First-principles data

| compound | space group | functional | result |
|---|---|---|---|
| BaAg4Sb3 | P4/mmm, No. 123 | r2SCAN+rVV10 | minimum silver–antimony bond distance d_min 2.81 Å; minimum barium–antimony bond distance d_min 3.70 Å |
| La3YS4 | Cmmm, No. 65 | DFT (r2SCAN) | minimum yttrium–sulfur bond distance d_min 2.81 Å; minimum lanthanum–sulfur bond distance d_min 2.90 Å |
| Cr6AlSn | R-3, No. 148 | DFT (r2SCAN) | shortest Cr–Cr distance 2.44 Å; minimum chromium–aluminum bond distance d_min 2.70 Å; minimum chromium–tin bond distance d_min 2.77 Å |
| Rb2UBr2Cl4 | C2/m, No. 12 | r2SCAN+U | minimum uranium–chlorine bond distance d_min 2.62 Å; minimum uranium–bromine bond distance d_min 2.81 Å; minimum rubidium–chlorine bond distance d_min 3.44 Å |
| Sc4Ru2PdCu | R-3m, No. 166 | DFT (r2SCAN) | minimum scandium–ruthenium bond distance d_min 2.76 Å; minimum scandium–copper bond distance d_min 2.77 Å; minimum scandium–palladium bond distance d_min 2.79 Å |
| LaMnNi4H7 | F-43m, No. 216 | DFT (r2SCAN) | minimum nickel–hydrogen bond distance d_min 1.63 Å; minimum manganese–hydrogen bond distance d_min 1.92 Å; minimum lanthanum–hydrogen bond distance d_min 2.69 Å |
| Rb4AgAuAs2 | C2/m, No. 12 | r2SCAN+rVV10 | minimum gold–arsenic bond distance d_min 2.51 Å; minimum silver–arsenic bond distance d_min 2.53 Å; minimum rubidium–arsenic bond distance d_min 3.51 Å |
| FePd12Ag3 | P4/mmm | DFT (r2SCAN) | minimum iron–palladium bond distance d_min 2.69 Å; shortest Pd–Pd distance 2.69 Å; minimum palladium–silver bond distance d_min 2.79 Å |
| RbK2LiCl4 | Cmcm, No. 63 | r2SCAN+rVV10 | minimum lithium–chlorine bond distance d_min 2.32 Å; minimum potassium–chlorine bond distance d_min 3.00 Å; minimum rubidium–chlorine bond distance d_min 3.36 Å |
| LaInGa | Imma | DFT (r2SCAN) | shortest Ga–Ga distance 2.50 Å; minimum indium–gallium bond distance d_min 2.62 Å; minimum lanthanum–gallium bond distance d_min 3.37 Å |
| MgFeAlO4 | P4122, No. 91 | r2SCAN+U | minimum aluminum–oxygen bond distance d_min 1.92 Å; minimum magnesium–oxygen bond distance d_min 1.96 Å; minimum iron–oxygen bond distance d_min 2.03 Å |
| YGaF6 | C2/m, No. 12 | r2SCAN+rVV10 | minimum gallium–fluorine bond distance d_min 1.86 Å; minimum yttrium–fluorine bond distance d_min 2.15 Å |
| YMg2Ag | Cmcm, No. 63 | DFT (r2SCAN) | minimum magnesium–silver bond distance d_min 2.78 Å; minimum yttrium–silver bond distance d_min 3.02 Å |
| Fr2PdS2 | Immm, No. 71 | r2SCAN+rVV10 | minimum palladium–sulfur bond distance d_min 2.40 Å; minimum francium–sulfur bond distance d_min 3.56 Å |
| Ti2MnFeIr2Ga2 | P-4m2, No. 115 | DFT (r2SCAN) | minimum titanium–iron bond distance d_min 2.58 Å; minimum titanium–iridium bond distance d_min 2.58 Å; minimum iron–gallium bond distance d_min 2.61 Å; minimum iridium–gallium bond distance d_min 2.61 Å; minimum manganese–gallium bond distance d_min 2.66 Å |
| Tl2PbPu3O12 | C2, No. 5 | DFT (r2SCAN) | minimum plutonium–oxygen bond distance d_min 1.80 Å; minimum lead–oxygen bond distance d_min 2.64 Å; minimum thallium–oxygen bond distance d_min 2.66 Å |
| La3Mn4CmO12 | Pm, No. 6 | r2SCAN+U | minimum manganese–oxygen bond distance d_min 1.94 Å; Cm–O nearest-neighbor distance 2.35 Å; minimum lanthanum–oxygen bond distance d_min 2.41 Å |
| ScMg2Pd9 | P4/mmm, No. 123 | DFT (r2SCAN) | minimum magnesium–palladium bond distance d_min 2.77 Å; shortest Pd–Pd distance 2.78 Å; minimum scandium–palladium bond distance d_min 2.79 Å |
| C12H20Si2 | C2221, No. 20 | r2SCAN+rVV10 | minimum carbon–hydrogen bond distance d_min 1.09 Å; shortest C–C distance 1.21 Å; minimum silicon–carbon bond distance d_min 1.87 Å |
| La4PdO7 | C2/m, No. 12 | DFT (r2SCAN) | minimum palladium–oxygen bond distance d_min 2.03 Å; minimum lanthanum–oxygen bond distance d_min 2.30 Å |
| La2Zn3Al | Imm2, No. 44 | DFT (r2SCAN) | minimum zinc–aluminum bond distance d_min 2.52 Å; shortest Zn–Zn distance 2.52 Å; minimum lanthanum–zinc bond distance d_min 3.32 Å |
| Ti2Cu3 | Cmcm | DFT (r2SCAN) | shortest Cu–Cu distance 2.58 Å; minimum titanium–copper bond distance d_min 2.59 Å |
| CrVO2Cl2 | Pmm2, No. 25 | r2SCAN+U+rVV10 | minimum chromium–oxygen bond distance d_min 1.96 Å; minimum vanadium–oxygen bond distance d_min 1.98 Å; minimum chromium–chlorine bond distance d_min 2.33 Å; minimum vanadium–chlorine bond distance d_min 2.36 Å |
| Mn2PuO6 | Pnnm | r2SCAN+U | minimum plutonium–oxygen bond distance d_min 1.86 Å; minimum manganese–oxygen bond distance d_min 1.91 Å |